We ran r²SCAN on Re2Ir3Al [Cmmm] and found that its theoretical band gap is 0.00 eV.
When Mn2FeTaO6 [R3] is calculated with HSE, the theoretical band gap is 3.01 eV.
We ran r2SCAN+U on MgMn2SnO6 [R3] and found that its theoretical band gap is 0.79 eV.
When Li4Ca2MgSi2N6 [C2/m] is calculated with r²SCAN, the theoretical band gap is 3.80 eV.